a-InGaZnO4 (cooling rate 270 K/ps), H atom (neighbours Ga at 1.66 Å (which has 4 O), In at 2.31 Å (4 O); nearest O at 2.62 and 2.62 Å) at an O vacancy holding one H (charge +1; as H on metal; the missing O was bonded to 2 In and 1 Ga; nearest metals Ga at 1.9 Å, In at 2.3 Å, In at 2.6 Å, Zn at 2.8 Å and In at 3.1 Å) by DFT-r2SCAN (remark: such values missed their lab check, which had only other elements; a learned potential made the glass) -> C_Q (e²qQ/h) of ²H 0.055 MHz, EFG asymmetry parameter η 0.14